Computed values

argutite (GeO2), Y-on-Ge substitution (Y_Ge), charge +1, spin 1, about C2v symmetry, nucleus: Ge with 6 O at 1.83 to 1.98 Å, 1.98 Å from the atom with the most spin, mean of 2 alike by PBEsol on HSE06 geometries (remark: not a gapped ground state in this method) → quadrupole coupling eQVzz/h of ⁷³Ge 14.6 MHz, net spin on the atom (in its Voronoi cell) -0.006 electrons
alpha-quartz SiO2 (space group P3221), Ga on Si's site next to Ge on Si's site, charge 0, spin 1/2, about C1 symmetry, nucleus: Ge with 4 O at 1.71 to 1.81 Å, part of the defect, 1.81 Å from the atom with the most spin by DD-PBE0 on HSE06 geometries (remark: HSE06, which gave the structure, may spread the hole too far) → quadrupole coupling eQVzz/h of ⁷³Ge -40.5 MHz, net spin on the atom (in its Voronoi cell) -0.008 electrons
wurtzite AlN (space group P6_3mc, hexagonal), Ge-S pair (Ge_Al–S_N), charge +1, spin 1/2, about Cs symmetry, nucleus: Ge with 3 N at 1.90 to 1.91 Å and 1 S at 2.34 Å, part of the defect and with the most spin by PBEsol on HSE06 geometries (remark: this charge is never the stable one) → quadrupole coupling eQVzz/h of ⁷³Ge 9.78 MHz, net spin on the atom (in its Voronoi cell) 0.313 electrons
monoclinic ZrO2, Ge-vacancy pair (Ge_Zr–V_O), charge +1, spin 1/2, on the O site with 3 Zr at a mean 2.09 Å, about C1 symmetry, nucleus: Ge with 4 O at 1.82 to 2.09 Å, part of the defect and with the most spin by DD-PBE0 on HSE06 geometries (remark: this charge is never the stable one) → quadrupole coupling eQVzz/h of ⁷³Ge 25.4 MHz, net spin on the atom (in its Voronoi cell) 0.466 electrons
α-Al2O3 (space group R-3c), C on O's site next to Ge on Al's site, charge +1, spin 1, about C1 symmetry, nucleus: Ge with 1 C at 1.86 Å and 5 O at 1.86 to 2.03 Å, part of the defect, 1.86 Å from the atom with the most spin by hybrid DFT (HSE06) → quadrupole coupling eQVzz/h of ⁷³Ge 72.3 MHz, field-gradient asymmetry η 0.18, net spin on the atom (in its Voronoi cell) 0.006 electrons, net s spin on the atom (in its PAW sphere) -0.013 electrons, net p spin on the atom (in its PAW sphere) -0.011 electrons, net d spin on the atom (in its PAW sphere) 0.012 electrons